Simulation summary

* AlSrGeF (space group P4/nmm): DFT-r2SCAN volume-specific absorption cross-section σ_abs/V of a small sphere in H₂O (400–700 nm) 2.0 μm²/μm³, volume-specific absorption cross-section σ_abs/V of a small sphere in H₂O (700–1350 nm) 0.48 μm²/μm³